| Crystal | Symmetry | System | Theory | Remark | Result |
|---|---|---|---|---|---|
| Ni3N | P6322 | - | PBEsol+DMFT | - | largest long-lived d-shell local moment in the paramagnetic state 0.093 μB; largest instantaneous d-electron local moment 1.073 μB; quasiparticle mass enhancement 1.536 |
| CuGa2Te4 | I-42m, tetragonal | - | r2SCAN+D4+SOC | doubtful: it includes the strain energy of another functional's geometry | ΔHf -0.3 eV/atom |
| Li2PdI6 | - | point defect Na_{Li} in a sheet, 1-in-8 replacement | r2SCAN | - | E_vac − E_VBM 6.5 eV |
| NbW2MoSe8 | Cm, monoclinic | - | r2SCAN+SOC | - | electronic DOS in a window of about ±0.4 eV centered on the Fermi energy 0.256 states/eV per atom |
| CoNi2Se4(001) | C2/m, monoclinic | 10.6 Å thick film | r2SCAN | - | electron work function 5.4 eV |
| Cu2ZnGeTe4 | I-42m | Hf substituting for Zn, 1 in 4 | LDA | doubtful: it includes the strain energy of another functional's geometry | substitutional energy 0.5 eV |
| pyrite platinum dinitride | - | point defect Ni_{N}, 1-in-16 replacement | PBEsol+SOC | - | net μ_spin per cell 0.922 μB; highest spin magnetic moment among all atomic sites 0.428 μB; maximum magnitude of the site-projected orbital moment 0.005 μB |
| YScPd2 | - | film with its surfaces parallel to the (110) planes, ~7 Å thick, outermost Pd replaced by Pt | MS-B86bl | - | electron work function 3.3 eV |
| LaPdGeP | P4/nmm, tetragonal | neutral point defect V_{La}, 32-atom supercell, elemental reference states | optB88-vdW | - | defect formation enthalpy ΔHf 5.0 eV |
| L21 TiMn2Ge(110) | - | 8.2 Å thick film | PBEsol+DMFT | - | largest long-lived d-shell local moment in the paramagnetic state 2.081 μB; largest instantaneous d-electron local moment 2.714 μB |
| MgNi2O4 | C2/m | - | r2SCAN | doubtful: the average over energy may be far from the value at the Fermi level itself, and can even change the other way | electronic DOS in a window of about ±0.4 eV centered on the Fermi energy 0.207 states/eV per atom |
| RhAg8 | I4/mmm, tetragonal | neutral point defect V_{Ag} (next to 10 Ag and 2 Rh), 27-atom host supercell, Rh-rich regime | r2SCAN | - | defect formation enthalpy ΔHf 1.3 eV |
| Sn4GeSi7 | Cm, monoclinic | neutral point defect V_{Sn} (site 4 of 4), 36-atom supercell, elemental reference states | vdW-DF-cx | doubtful: it includes the strain energy of another functional's geometry | defect formation enthalpy ΔHf 0.4 eV |
| TiRhGe | P63/mmc, hexagonal | - | PET-OMAD-S (machine-learned potential) | - | elastic stiffness constant C44 19.57 GPa; νH 0.385; polycrystalline longitudinal sound velocity 5.218 km s⁻¹; S-wave velocity of the polycrystalline material 2.255 km s⁻¹; elastic-constant Debye temperature TD 312.4 K |
| SrAu4ZnIn | I-4m2 | (100) surface, 7.1 Å film | HISS | - | calculated energy band gap 0.0 eV |
| MgAgCu2(100) | I-4m2, tetragonal | 9.6 Å thick film | MGGAC | - | calculated energy band gap 0.0 eV |